Calculated properties

- Ti₃Cu₄In in P4/mmm: r²SCAN interband ε_2 at 0.5 eV 46, interband ε_2 at 0.75 eV 39, interband ε_2 at 1 eV 33, interband ε_2 at 1.25 eV 25, interband ε_2 at 1.5 eV 20, interband ε_2 at 2 eV 15
- V₄Ru₅Zn in P4/mmm: r²SCAN interband ε_2 at 3 eV 33, interband ε_2 at 5 eV 12
- In₃SnBi₂ in C2/c: r²SCAN+rVV10 interband ε_2 at 0.5 eV 157, interband ε_2 at 0.75 eV 100, interband ε_2 at 1 eV 73, interband ε_2 at 1.25 eV 59, interband ε_2 at 1.5 eV 49, interband ε_2 at 2 eV 32
- Fe₂Co₂Al in R3̄m: r²SCAN interband ε_2 at 3 eV 15, interband ε_2 at 5 eV 6.2
- CeCr₂B₆ in Immm: r²SCAN interband ε_2 at 3 eV 14, interband ε_2 at 5 eV 9.9
- La₂YAu in Imm2: r²SCAN interband ε_2 at 0.5 eV 108, interband ε_2 at 0.75 eV 50, interband ε_2 at 1 eV 35, interband ε_2 at 1.25 eV 29, interband ε_2 at 1.5 eV 23, interband ε_2 at 2 eV 20
- Mg₃RhGa in Cmcm: r²SCAN interband ε_2 at 0.5 eV 40, interband ε_2 at 0.75 eV 34, interband ε_2 at 1 eV 33, interband ε_2 at 1.25 eV 34, interband ε_2 at 1.5 eV 29, interband ε_2 at 2 eV 20
- BiPd2O4 in P-1: r²SCAN interband ε_2 at 0.5 eV 2.1, interband ε_2 at 0.75 eV 2.1, interband ε_2 at 1 eV 2.6, interband ε_2 at 1.25 eV 3.8, interband ε_2 at 1.5 eV 4.5, interband ε_2 at 2 eV 7.3